pristine (100) surface of TiN, reaction RuO4 → RuO3* + O* at a full inhibitor layer of (dimethylamino)dimethyl(octyl)silane (bound by SiMe2(nOct)(NMe2) → SiC12H28N* + ½ H2; 1.1 per nm²), cell footprint 1.78 nm², gas pressure set to 10 Pa | transition-state theory on rev-vdW-DF2//r²SCAN+rVV10 (remark: not checked against measurements; from a constrained structure, not a true saddle; other bonds change too; with estimated vibrations) | log10 of the reverse rate constant in s⁻¹ (250 °C) 11.4 | log10 of the reaction probability per collision (250 °C) 0.0
clean Ru(0001) surface, reaction C8H17S* + H2 → OctSH + H* at a full inhibitor layer of 1-octanethiol (bound by OctSH → C8H17S* + ½ H2; 5.7 per nm²), cell footprint 1.57 nm², gas pressure set to 10 Pa | transition-state theory on rev-vdW-DF2//r²SCAN+rVV10 (remark: r2SCAN+rVV10 missed its lab check on layers' densities and losses; a lower path may exist) | log10 of the reverse rate constant in s⁻¹ (250 °C) 11.9 | log10 of the reaction probability per collision (250 °C) -21.2
bare W(110), reaction MoCl5 → MoCl4* + Cl* at a full inhibitor layer of pinacolborane (bound by HBpin → BC6H12O2* + ½ H2; 2.7 per nm²), 1.48 nm² cell, gas at 10 Pa | transition-state theory on optB88-vdW//r²SCAN+rVV10 (remark: not checked against measurements; each molecule is taken to wait as the bound ion; from a constrained structure, not a true saddle; the inhibitors move aside, over an unknown barrier; the rate leaves out the wait in a deeper state, so may be far too fast; the top may be a constrained point on the way into the layer; with estimated vibrations) | log10 of the reverse rate constant in s⁻¹ (400 °C) -7.2 | log10 of the reaction probability per collision (400 °C) -0.6